InGaZnO4 in a low-density amorphous state at 5.53 g/cm³, H atom (neighbours Zn at 1.68 Å (which has 2 O), Ga at 1.73 Å (3 O); nearest O at 2.58 and 2.59 Å) at an O vacancy holding two H (charge +1; as two H on metals; the missing O was bonded to 1 Ga and 2 Zn; nearest metals Zn at 1.8 Å, Ga at 2.2 Å, Zn at 2.5 Å, Zn at 3.3 Å and Ga at 3.7 Å)
functional: HSE06 on r2SCAN geometries
remark: a learned potential made the glass; the structure isn't a minimum in HSE06; this form is never the stable one in HSE06
¹H a_iso: 285 MHz
A_min(¹H) (hyperfine principal value of smallest magnitude): 282 MHz
¹H A-tensor principal value (middle by absolute value): 283 MHz
largest-magnitude principal value of the ¹H hyperfine tensor: 289 MHz